* InN4SbSr2 in C2/m: PBE0@PBE calculated electronic band gap 1.98 eV
* lithium magnesium nitride (LiMgN) in Pnma, (100) in-plane biaxial strain of -1.5%: DFT (PBEsol) static relative permittivity 11.1
* CrCu2F7Li in C2/c: PBE+U lattice parameter a 12.22 Å, unit-cell edge length b 7.273 Å, unit-cell parameter c 7.283 Å, lattice parameter β (conventional cell) 122.1 °
* ScSbSeTe2 in P21/m: r2SCAN+D3(BJ) electron effective mass 0.65 m₀
* Ba3S4Sn in Pm-3m: optB88-vdW calculated minimum direct band gap 1.195 eV
* SSeW in P-6m2, P-6m2-ordered, unlike-pair fraction 7%: DFT (LDA) (remark: doubtful: it includes the strain energy of another functional's geometry) total energy with respect to the P-6m2 configuration with 0% unlike-atom pairs -1.470 meV atom⁻¹
* AsGa4Sb3 in P-43m: DFT (PBEsol) volume 27.0 Å³/atom
* As3Co3La in P6_3/mmc: DFT (PBE) maximum atom-resolved spin moment 0.000 Bohr magnetons
* Al3N4Sc in Cm: DFT (PBEsol) electron effective mass 0.33 m₀
* AlGa4N6Sc in Cm: DFT (PBE) volume 12.0 Å³/atom
* potassium hexafluorotitanate(IV) (K2TiF6) in P-3m1: AM05 calculated electronic band gap 4.94 eV
* HgPbSeTe in P6_3mc: r2SCAN+D3(BJ) (remark: doubtful: it includes the strain energy of another functional's geometry) ΔEf -0.19 eV per atom
* cubic lead titanium oxide in Pm-3m: DFT (r2SCAN) calculated electronic band gap 1.92 eV
* GeO8SiSn2 in I-4, (100) in-plane biaxial strain of +0.75%: rigid-ion Morse (force field) volume 10.6 Å³/atom
* BST 50/50 (BaSrTi2O6) in Pm: DFT (PBEsol) volume 12.3 Å³/atom
* Cr3F10Rb in Pmma: DFT (r2SCAN) net magnetization 0.00 μ_B/atom
* Si3Sn in R3m, under uniaxial strain of +0.5% in the [11-20] direction: PET-OMAD-S (machine-learned potential) (remark: without LO-TO splitting) highest phonon wavenumber at q = 0 (without LO–TO splitting) 452 cm^-1
* Al2CdO6Sn in P-3m1: r2SCAN+rVV10 (remark: doubtful: it includes the strain energy of another functional's geometry) ΔEf -2.34 eV per atom
* VSnSe4, sheet, -2% uniaxial strain in its plane, at right angles to a shortest lattice vector: DFT (PBE) (remark: doubtful) degree of spin polarisation around EF 53.26 %, maximum atom-resolved spin moment 0.861 Bohr magnetons
* Ag2AuCuIn in R3m: WC (remark: doubtful: it includes the strain energy of another functional's geometry) ΔEf 0.09 eV per atom
* Nb2O8TaTi in Pm: DFT (LDA) net magnetization 0.00 μ_B/atom
* AuNi3PtZn3 in P-4m2, (100) in-plane biaxial strain of +0.8%: DFT (PBE) unit-cell parameter c 7.611 Å, mass density 11.78 g/cm^3, average distance from each atom to its closest neighbor 2.650 Å, min. Pt–1NN distance 2.661 Å, longest Pt bond length in the first coordination shell 2.711 Å, perpendicular strain ε⊥ along the (100) normal -1.071 %
* Co4NiGe10 in I4/mmm: DFT (PBEsol) N(E) within ~0.4 eV of EF 0.396 states/eV per atom
* cubic perovskite silver metaniobate: DFT (r2SCAN) electron effective mass 0.42 m₀
* AlBAs2 in P3m1: optB88-vdW N(E) within ~0.2 eV of EF 0.299 states/eV per atom
* Ge2O6Sn in C2: TPSS (remark: without LO-TO splitting) highest phonon wavenumber at q = 0 (without LO–TO splitting) 860 cm^-1
* CuBS2 in I-42d, -0.5% biaxial strain in the (001) plane: DFT (LDA) energy difference ΔE with respect to the unstrained lattice 0.432 meV atom⁻¹, ⟨σ∥⟩ (tension positive) -1.033 GPa
* AuNi5Zn6 in Pmmm: DFT (PBEsol) N(E) within ~0.4 eV of EF 0.346 states/eV per atom, Hill shear modulus 64.84 GPa, Young's modulus (Voigt–Reuss–Hill average) 172.3 GPa
* NbReS2Te2 in Pm: r2SCAN+rVV10 calculated electronic band gap 0.00 eV
* O6Sr2TiZr in Pmna: vdW-DF2 (remark: doubtful) harmonic average of the effective mass of holes over crystal directions 1.886 m₀
* HgPtSb in P4/nmm, at a pressure of 1.5 GPa: DFT (PBE) lattice parameter a 4.017 Å, unit-cell parameter c 7.813 Å, mass density 13.63 g/cm^3, average distance from each atom to its closest neighbor 2.724 Å, avg. 1NN shell distance (Sb site) 2.666 Å
* cristobalite-type boron orthophosphate in I-4: hybrid DFT (HSE06) calculated minimum direct band gap 9.685 eV